tetragonal YFePt6 [P4/mmm, No. 123] | r²SCAN | real relative permittivity (n² − k²) at 633 nm: 3.3 | imaginary part of the dielectric constant at a wavelength of 633 nm: 32
rhombohedral Na4MnIn3Se8 [R-3m, No. 166] | r²SCAN | formation energy per atom: -1.00 eV per atom